Simulation summary

With EV93, we obtain for the (11-20) facet of intermetallic PtNiAgAl<sub>3</sub> (space group P3m1) (5.8 Å slab) a work function of 3.9 eV.
Calculations on the (1 0 1) facet of intermetallic Zr<sub>2</sub>Sn (space group I4/mcm) (4.4 Å slab) with HISS yield a work function of 3.9 eV.
With r²SCAN+SOC, we obtain for the (10-10) surface of TiNb2Ru3 (space group P-3m1) (15.2 Å film) (remark: doubtful: the cells may differ in a second way, such as a distortion that only some of them made, so their differences needn't come from the stated change) a work function of 3.8 eV.
With HSE06 hybrid DFT, we obtain for the (11-20) facet of intermetallic ZrCuGa (space group P-6m2) (10.4 Å slab) a work function of 4.2 eV.
With HSE03, we obtain for the (10-10) facet of intermetallic Mg<sub>4</sub>AuZn<sub>3</sub> (space group R-3m) (4.0 Å slab) a work function of 3.5 eV.
With DFT (PBEsol), we obtain for a (110)-oriented slab of MgGeO<sub>3</sub> (magnesium metagermanate) (approx. thickness 8 Å, Se instead of the outermost O) (remark: doubtful) a work function of 4.9 eV.
With DFT (PBEsol), we obtain for a (001)-oriented slab of SrGe (strontium monogermanide) (approx. thickness 10 Å, Y instead of the outermost Sr) a work function of 3.3 eV.
Calculations on the (0 0 1) facet of intermetallic IrAl<sub>3</sub> (space group Cmcm) (12.7 Å slab) with r2SCAN meta-GGA yield a work function of 4.3 eV.